DFT results

tetragonal Sr2ScNi3As4 in P-4m2 | DFT (r2SCAN) | bulk modulus 85 GPa
monoclinic Li3Sn2 in P21/m | DFT (r2SCAN) | colour CIELAB (L*) 83 | colour CIELAB (a*) -2 | colour CIELAB (b*) 3 | colour CIELAB (C*) 3